First-principles data

CaTa$_{2}$O$_{4}$ (space group #60)
functional: HSE06
volume: 12 Å³ per atom

MnRu4Ga2Ge6 (space group I4122)
functional: r2SCAN
volume: 15 Å³ per atom

Ag$_{2}$Bi$_{2}$WO$_{7}$ (space group #9)
functional: optB86b-vdW
volume: 15 Å³ per atom

CaGaSiAs$_{3}$ (space group #9)
functional: r2SCAN+rVV10
density: 4.03 g/cm³
energy above competing phases: 134 meV/atom
cohesive energy: 3.74 eV/atom

Cs3SbTe4 (space group Pnma)
functional: r2SCAN+rVV10
bulk modulus: 12 GPa

(C$_{2}$H$_{6}$)(CH$_{4}$)(HCl)$_{2}$(PClF$_{2}$) (space group #1), (2 0 $\bar{1}$) slab
functional: r2SCAN+rVV10
remark: perhaps lowered by a distortion
surface energy: 0.1 J/m²

LaCu$_{2}$BS$_{4}$ (space group #152), (0001) slab
functional: r2SCAN
surface energy: 0.7 J/m²

Mg$_{2}$BC (space group #194)
functional: r2SCAN
volume: 12 Å³ per atom

ScHTe (space group #187)
functional: r2SCAN
shear modulus: 57 GPa
Young's modulus: 138 GPa

Cs$_{2}$CdGeTe$_{4}$ (space group #5)
functional: DD-r2SCANH with spin-orbit coupling
calculated band gap: 2.1 eV

Ag$_{4}$CdSn (space group #38)
functional: PBEsol
shear modulus: 29 GPa
Young's modulus: 79 GPa

Ru$_{2}$Si (space group #225), (3 1 1) slab
functional: r2SCAN
surface energy: 2.1 J/m²

YWC$_{2}$ (space group #62)
functional: r2SCAN
ratio of the second-greatest to the greatest of the three principal plasma energies: 0.88
share of sunlight that a flat surface absorbs: 50 %
transmittance of daylight through a film 10 nm thick: 27 %
plasmonic quality −ε1/ε2 at 633 nm: 0.00
reflectance at 633 nm: 48 %
contrast of the reflectance between polarisations at 633 nm: 6 points

BeSiB2As4 (space group I-4), temperature: 300
functional: r2SCAN
lattice thermal conductivity in its best direction at 300 K by the Boltzmann equation in r2SCAN: 164.37 W/(m K)
mean lattice thermal conductivity with one isotope of each element at 300 K by the Boltzmann equation in r2SCAN: 159.62 W/(m K)
share of the heat-carrying phonons' scattering that is by four-phonon collisions at 300 K by the Boltzmann equation in r2SCAN: 8.5 %
free path beyond which half of the heat is carried at 300 K by the Boltzmann equation in r2SCAN: 400.4 nm
lattice thermal conductivity along a at 300 K by the Boltzmann equation in r2SCAN: 164.37 W/(m K)
lattice thermal conductivity along b at 300 K by the Boltzmann equation in r2SCAN: 164.37 W/(m K)

Ba$_{3}$Pd$_{2}$S (space group #65)
functional: PBEsol
shear modulus: 18 GPa
Young's modulus: 46 GPa

Li$_{7}$MgCu$_{4}$Ge$_{4}$ (space group #215)
functional: PBEsol
magnetic moment: 0.0 μB per atom